Computed values

| compound | system | theory | remark | N–H distance of the forming or breaking bond in the activated complex [angstrom] | O–H distance of the forming or breaking bond in the activated complex [angstrom] |
|---|---|---|---|---|---|
| amorphous HfO2 with 6.7 OH per nm² | reaction Hf(NMe2)4 → HfC8H24N4(H)* (in which the surface's O-H bond parts, with what it took from the surface in brackets; Hf(NMe2)4 = tetrakis(dimethylamido)hafnium) at a full inhibitor layer of p-toluidine (bound by toluidine + OH* → C7H8N* + H2O; 4.2 per nm²), less one molecule per cell,, 1.19 nm² cell | r2SCAN+rVV10 | one patch of a glass that a learned potential made | 1.40 | 1.16 |